Simulation summary

r²SCAN+DMFT at 600 K with a fixed double counting gives Ti4Mn4AlH2 (No. 63) (double counting: fixed, bands: r2scan, kelvin: 600) a relative DMFT spectral weight of the magnetic ions at the poorer gap edge (taken as 0 for no gap or a gap set by a wide band) of 0.00 %.
DFT (r2SCAN) gives La2CoTiAsN3 (P4/nmm) a theoretical density of 6.69 g/cm^3, an E_compound − E_competing phases of -98 meV atom⁻¹, an atomization energy per atom of 5.79 eV/atom and a DOS at the Fermi level of 0.14 per eV per atom.
DFT-PBEsol gives the (10-14) surface of Zr6MnRu3Al2O2 (R-3m) a surface formation energy of 2.18 J m⁻².
r²SCAN+rVV10 predicts that La2BiS5 (No. 2) has a formation enthalpy of -1.70 eV/atom.